[DFT-PBEsol] trigonal Ba2Mg2O2SeTe (space group P3m1, no. 156): electron effective mass m* = 0.27 m0
[MACE-MPA-0 (machine-learned potential)] tetragonal Mg2PdAg (space group P4/mmm, no. 123): lowest ω_opt(Γ) (< 0 if imaginary) = 84.42 cm^-1